Calculations on the Gd-Co-Ni compound GdCo3Ni2 (Cmmm) with MACE-MPA-0 (machine-learned potential) (remark: not the ground state; doubtful: the cell and its end members may not have kept one structure) yield a mixing enthalpy with respect to P6/mmm GdNi5 and P6/mmm GdCo5 of 27.14 meV/atom.